Li9Zn2P2F7 (space group P4/nmm) by r2SCAN, harmonic → lowest optical phonon at Γ (negative if imaginary) by r2SCAN 27 cm⁻¹, highest phonon at Γ without the LO shift by r2SCAN 660 cm⁻¹, lowest phonon among the waves that double the cell (negative if imaginary) by r2SCAN 14 cm⁻¹, most imaginary phonon (negative, or 0 if there is none) by r2SCAN 0 cm⁻¹, top of the phonon spectrum by r2SCAN 664 cm⁻¹, mean phonon frequency by r2SCAN 300 cm⁻¹
Cs3BaSbTe (space group P3m1), element: Ba by r2SCAN, harmonic → lowest optical phonon at Γ (negative if imaginary) by r2SCAN 39 cm⁻¹, highest phonon at Γ without the LO shift by r2SCAN 101 cm⁻¹, lowest phonon among the waves that double the cell (negative if imaginary) by r2SCAN 17 cm⁻¹, most imaginary phonon (negative, or 0 if there is none) by r2SCAN 0 cm⁻¹, top of the phonon spectrum by r2SCAN 118 cm⁻¹, mean phonon frequency by r2SCAN 59 cm⁻¹